Within ωB97M-V/SMD//B3LYP-D4, the breaking of the In-P bond in a cluster model of InP, InCl2(H2O)-PH2, on reaction with HBr in the aqueous phase (extra explicit H2O: 3, etchant: 1 mol/L, preassociated, pathway: metal binds incoming ligand first) (remark: this method missed its lab check; includes the metal's uptake of water; the metal may hold too few waters) is found to have an electronic energy of the reactant complex relative to the separated reactants of -40.3 kJ/mol, an electronic energy of the first transition state relative to the separated reactants (In-Br forms) of -38.6 kJ/mol, an electronic energy of the first intermediate relative to the separated reactants (with the bond whole and a new group other than water on the metal) of -68.6 kJ/mol, an electronic energy of the second transition state relative to the separated reactants (H transfer) of -15.8 kJ/mol, an electronic energy of the second intermediate relative to the separated reactants (with the bond whole and a new group other than water on the metal) of -82.5 kJ/mol and an electronic energy of the third transition state relative to the separated reactants (In-P breaks) of -69.3 kJ/mol.
a two-atom system of uncharged Na and Tc in free space (most stable electronic state found) was studied in scalar-relativistic r2SCAN, where its highest occupied orbital energy (1.8 Å apart) equals -3.93 eV, its highest occupied orbital energy (2 Å apart) equals -3.75 eV, its highest occupied orbital energy (2.2 Å apart) equals -3.41 eV and its highest occupied orbital energy (2.4 Å apart) equals -3.12 eV.
Within r2SCAN ΔSCF on r2SCAN+rVV10 geometries, an N atom (bonded to H, C and N, and to Ni of the surface) of intact adsorbed benzotriazole on bare, unpassivated NiSi(010) (space group No. 62, Pnma setting, b shortest) (areal coverage of 0.89 per square nanometer) (remark: its lab check passed, but had no case like this; the thin slab distorts; the surface is metastable, as it has a lower form) is found to have a core-level N 1s binding energy (from the Fermi level, calibrated to one measured line) of 400.40 eV.
Within G0W0 from r2SCAN + r2SCAN relaxation energies, the point defect Nb_Hf in HfO2 [Pca21] (remark: less sure for a partly filled d or f shell; an unsure finite-size correction; the carriers may be the host's own; a charge may not be stable; the host's gap may be too narrow; not converged with the cell's size; not checked against measurements) is found to have a transition level above valence band (-4/-5) of 5.75 eV.
Within spin-polarized r2SCAN+rVV10 on geometries relaxed without spin, an MFM capacitor of tetragonal (P4mm) KNbO3 (001) with its Co-terminated CoAl(001) top and bottom electrodes shorted (17 cation planes with KO outermost, CoAl (structure type CsCl) strained to the film's in-plane cell, sharp-interface monodomain model) (remark: the same calculation in HSE06 missed its lab check; sensitive to spin; carriers spilled into the film in r2SCAN+rVV10, so barriers and fields reflect a pinned band edge, not the interface) is found to have an electron barrier (interface that the polarization points away from) of 0.02 eV, an electron barrier (interface that the polarization points toward) of -0.15 eV, a hole barrier (interface that the polarization points away from) of 1.95 eV and a hole barrier (interface that the polarization points toward) of 2.13 eV.
the gas-phase dissociative ionization e⁻ + Ta(OMe)2 → Ta(OMe) + OCH3⁺ (rearranged) + 2 e⁻ was studied in CCSD(T)//ωB97X-D3(BJ) (remark: not checked against measurements; a ground state's spin is unsure; spin-contaminated), where its thermochemical threshold energy at 0 K equals 12.61 eV.
Within RPBE//rev-vdW-DF2, SiClF2* → SiClF* + F* on Ru/Si-terminated RuSi(110) with the CsCl structure is found to have an activation barrier from the adsorbed reactant of 1.22 eV.
Within r2SCAN ΔSCF on r2SCAN+rVV10 geometries, a Br atom (in Br2Si; bonded to Si, and to Ru of the surface) of reacted SiBr4 (split into Br2Si (on O and Ru) and 2 × Br (on Ru)) on Ru(0001), with a quarter layer of O in hcp hollows (2×2) (coverage 0.99 per nm²) (remark: not checked against measurements; other products may be lower) is found to have a core-level Br 3d5/2 binding-energy shift (relative to Br bonded to Si in gaseous SiBr4, after adding the adsorbate-free surface's work function) of -2.45 eV, an initial-state part of the Br 3d5/2 shift (relative to Br bonded to Si in gaseous SiBr4, after adding the adsorbate-free surface's work function) of 0.18 eV and a final-state (screening) part of the Br 3d5/2 shift (relative to Br bonded to Si in gaseous SiBr4, after adding the adsorbate-free surface's work function) of -2.63 eV.
Within rev-vdW-DF2//r2SCAN+rVV10, AlMe3 adsorbed on bare wurtzite ZnO(10-10) (coverage 0.75 × 10¹⁴ cm⁻², molecular state) (remark: not checked against measurements; at best metastable, as a reacted form is lower in r2SCAN+rVV10) is found to have an adsorption energy (against half a free Al2Me6 molecule) of -1.71 eV.
Within r²SCAN, Co substituting for Al at the (101)[010] symmetric tilt grain boundary in θ-CuAl2 (4.34 solute atoms per nm²) (remark: a lower structure of the clean boundary exists; the functionals differ on the solute's moment) is found to have a magnetic moment of the Co solute of 0.99 μB.
gaseous Hf(MeCp)F3 was studied in PBE0-D3(BJ), where its shortest Hf-C distance (centre to ligand) equals 2.484 Å, its longest Hf-C distance (centre to ligand) equals 2.524 Å, its Hf-F distance (centre to ligand) equals 1.906 Å, its intrinsic atomic orbital charge on the central Hf equals 1.80 e and its Bader charge on the central Hf equals 2.65 e.
The point defect Zn_Si in α-quartz SiO2 [P3221] (charge -1, spin 1/2, about C2 symmetry, nucleus: Si with 4 O at 1.60 to 1.61 Å, 4.1 Å from the atom with the most spin, mean of 2 alike) was studied in PBEsol on HSE06 geometries, where its net spin on the atom (in its Voronoi cell) equals 0.001 electrons.
Within PBEsol on r2SCAN+rVV10 geometries, a shorted capacitor of polar (Pca21) Hf0.5Zr0.5O2 (111) between Ru(0001) electrodes (6 cation planes thick, ordered alloy, hcp Ru strained to fit the film, abrupt single-domain model, polarization counted from cubic fluorite, with 1/2 H added for each outermost cation at its top interface) (remark: not checked against measurements; such voltages were far off in lab checks, mostly with the wrong sign) is found to have a built-in voltage (top electron barrier minus bottom, at zero displacement field) of -0.03 V.
The ligand transfer O* + NbCl5 → O-NbCl4* + Cl*, which hands Cl to a top Al atom (originally bonded to 3 O) on bare α-Al2O3(0001) (1.37 nm² cell) was studied in r2SCAN+rVV10, where its Cl-Al distance at the transition state (a bond that the reaction forms) equals 2.14 Å, its Nb-O distance at the transition state (a bond that the reaction forms) equals 2.20 Å, its Nb-Cl distance at the transition state (a bond that the reaction breaks) equals 3.04 Å and its lower bound on the transition state's imaginary frequency equals 88 cm-1.
Within HSE06-D3(BJ)//r2SCAN+rVV10, the reaction [C4H9S]* + Ru(EtCp)2 → EtCp* + [C4H9S]Ru(EtCp)* (Ru(EtCp)2 = bis(ethylcyclopentadienyl)ruthenium) at a full inhibitor layer of butanethiol (bound by BuSH + OH* → C4H9S* + H2O; 3.0 per nm²), less one molecule per cell, on hydroxylated (-111) surface of monoclinic ZrO2, with 4.5 bridging OH groups per nm² (simulation cell cross-section 1.33 nm²) (remark: not checked against measurements) is found to have a reaction energy (from the separated reactants to the adsorbed products) of 0.65 eV.
the gas-phase dissociative electron attachment e⁻ + GeMe3(NHMe) → GeMe3⁻ + NHMe was studied in B2GP-PLYP-D3(BJ)//ωB97X-D3(BJ) (remark: not checked against measurements), where its thermochemical threshold energy at 0 K equals 2.35 eV.
Within rev-vdW-DF2, the reaction SiHCl2* → SiHCl* + Cl* on Si-terminated ZrSi2(021) (axes c < a < b) is found to have a Cl-Si distance in the transition state (breaking bond) of 2.69 Å, a magnitude of the transition state's imaginary frequency (rigid slab) of 68 cm-1, a net Bader charge on the adsorbate in the transition state of -0.77 e and a zero-point correction to the forward barrier of -0.03 eV.
a three-coordinated Si dangling-bond site (neighbours: two Si, one O) near the interface of Al-doped HfO2/SiO2 on a Si(001) substrate (0.6 Å beneath the top (001) surface of Si in contact with SiO2, interface 1) was studied in HSE06 (remark: one site in one model), where its net spin moment (charge state 0) equals 1 μB, its length of the Si atom's shortest bond, to O (charge state 0) equals 1.645 Å, its intrinsic atomic orbital (IAO) charge of the Si atom (charge state 0) equals 0.55 e and its largest Hirshfeld spin of one atom, on Si (charge state 0) equals 0.59 μB.
Within r2SCAN with semicore states, an In atom (bonded to 6 O at 2.13 to 2.40 Å) in glassy InGaZnO4 (undefected host, quenched structure no. 8) (remark: such values missed their lab check, which had only other elements; a learned potential made the glass) is found to have a quadrupole coupling C_Q of ¹¹⁵In of 224 MHz.
Within r2SCAN+rVV10, W(110) with 1/4 ML of substitutional Bi in the topmost layer (remark: the added element's arrangement is assumed) is found to have a work function of 4.3 eV.
the gas-phase reaction Ir(CH2CHCH2)(CO)3 + HCOOH → Ir(HCOO)(CO)3 + CH3CHCH2 was studied in ωB97X-D3(BJ), where its activation entropy at 298 K and 1 bar (from separated reactants, singlet path) equals -161.4 J/(mol K) and its zero-point contribution to the activation enthalpy (from separated reactants, singlet path) equals -10.8 kJ/mol.
Within HSE06 on r2SCAN geometries, a Zn atom (bonded to 4 O at 1.89 to 2.05 Å) in amorphous multicomponent oxide with In, Ga and Zn cations in a mole ratio of 2:1:1 (undefected host, quenched structure no. 7) (remark: such values missed their lab check; a learned potential made the glass) is found to have a quadrupole coupling C_Q of ⁶⁷Zn of 24.8 MHz.
Within B2GP-PLYP-D3(BJ)//ωB97X-D3(BJ), the gas-phase dissociation TaCl2Br → TaCl2 + Br (remark: not checked against measurements; a ground state's spin is unsure) is found to have a bond dissociation energy at 0 K of 4.12 eV.
Within BEEF-vdW on rescaled rev-vdW-DF2 geometries, a single F-for-Ti substitution 1.1 Å under the mixed Si–Ti termination of Ti5Si3(0001) (fluorine relaxes away from the ideal site) (remark: the same calculation in rev-vdW-DF2 missed its lab check on pure metals; a whole plane shifted sideways, so it may depend on the slab's size; metastable, as the impurity lies over 1 eV lower away from the site) is found to have a substitution energy (F taken from gaseous HF minus ½ H2, Ti returned to solid Ti) of 1.44 eV and a segregation energy (from the like site 3.8 Å deep, negative if this site is favored) of -2.20 eV.